{"formula": "Pt(111)/wz-Al₀.₆₇Sc₀.₃₃N(0001)/Pt(111) heterostructure under short-circuit conditions", "case": "8 cation planes thick, ordered alloy with zigzag chains of the rarer cation, fcc Pt strained to fit the film, abrupt single-domain model, polarized from bottom to top, with one added N atom in the layer of cation plane 3 from the bottom, one per 55 Å², neutral cell, planes counted from the interface that the polarization points away from", "xc": "r2SCAN+rVV10", "remark": "not checked against measurements", "avg. cation Bader charge, cation plane no. 1 [e]": 2.23, "avg. cation Bader charge, cation plane no. 2 [e]": 2.23, "avg. cation Bader charge, cation plane no. 3 [e]": 2.22, "avg. cation Bader charge, cation plane no. 4 [e]": 2.23, "avg. cation Bader charge, cation plane no. 5 [e]": 2.23, "avg. cation Bader charge, cation plane no. 6 [e]": 2.23}